{"compound": "In₃PdRh₂Mg₃", "space_group": "P6̄2m", "system": "neutral Mg_In center, periodic cell with 27 atoms", "method": "SCAN+rVV10", "N(E) within ~0.4 eV of EF [states/eV per atom]": 0.423}
{"compound": "La₅CSe₄", "space_group": "I4", "method": "DFT-LDA", "N(E) within ~0.4 eV of EF [states/eV per atom]": 0.429}
{"compound": "Heusler FeCo₂Si", "system": "Rh_Fe center, 1 out of 8", "method": "DFT (PBEsol)", "N(E) within ~0.4 eV of EF [states/eV per atom]": 0.858, "near-EF spin polarization [%]": -52.83, "maximum atom-resolved spin moment [Bohr magnetons]": 2.808}
{"compound": "AlIn₃Y₁₂", "space_group": "P4/mmm", "system": "neutral In_Y center (site 5 of 5), periodic cell with 32 atoms", "method": "DFT (PBEsol)", "N(E) within ~0.4 eV of EF [states/eV per atom]": 1.106}
{"compound": "TaNbCN", "space_group": "P3m1", "system": "Sb substituting for Ta (next to 6 C), 1 in 12", "method": "DFT (PBEsol)", "N(E) within ~0.4 eV of EF [states/eV per atom]": 0.380}
{"compound": "SnHfS₂Se₂", "space_group": "C2", "system": "As_S center (3-fold site), 1 out of 8", "method": "DFT (PBEsol)", "N(E) within ~0.4 eV of EF [states/eV per atom]": 0.188}
{"compound": "Cu₅V", "space_group": "P2/m", "method": "vdW-DF-C09", "N(E) within ~0.4 eV of EF [states/eV per atom]": 0.718, "near-EF spin polarization [%]": 27.16, "maximum atom-resolved spin moment [Bohr magnetons]": 1.818}
{"compound": "cubic rhenium(VI) oxide", "system": "H_O center, 1 out of 24", "method": "r2SCAN meta-GGA", "N(E) within ~0.4 eV of EF [states/eV per atom]": 0.225}